Computed values

According to TPSS, V4Fe4BiSb3 in P-43m (remark: doubtful: it includes the strain energy of another functional's geometry) has an energy relative to the composition-weighted average of VFeSb and VFeBi in their F-43m forms of 4.267 meV per atom.